Computed values

With r²SCAN, we obtain for Gd8Si4O19 [P2_1] (remark: the magnetic order is undecided) a magnetization M of 0.00 μB/atom. With r2SCAN+rVV10, we obtain for cadmium chloride [Pnnm] a formation energy from the elements of -1.41 eV atom⁻¹. When CdCl2 (R-3m) is measured, the formation enthalpy is -391.5 kJ/mol (298 K). With HSE06, we obtain for alpha-PbO2-type germanium dioxide a formation energy from the elements of -1.66 eV atom⁻¹. Experiment gives GeO2 (phase not stated) a formation enthalpy of -538 kJ/mol (298 K). With HSE06, we obtain for K3Mg2F7 [I4/mmm] a calculated band gap of 9.12 eV.